First-principles data

With r2SCAN-D4/SMD//B3LYP-D4, we obtain for the aqueous cleavage of the Ga-O bond of Ga(OH)2(H2O)-OZn(OH)(H2O)2 (a cluster model of an oxide of In, Ga, Zn or Sn, such as IGZO or ITO) by H3PO4 (3 further explicit waters, etchant at 1 mol/L, an alternative to the lowest path found, a path on which the metal first binds the new group) (remark: this method missed its lab check; the metal has fewer neighbors than in many solids, so may react far more easily than its film; the metal may hold too few waters; ωB97M-V's barriers on metals are below measured ones; forms with a further bridge, which can be much lower, were left out) an effective activation Gibbs energy at 25 °C (maximum rise above the lowest preceding minimum, reactants included) of 41.3 kJ mol⁻¹.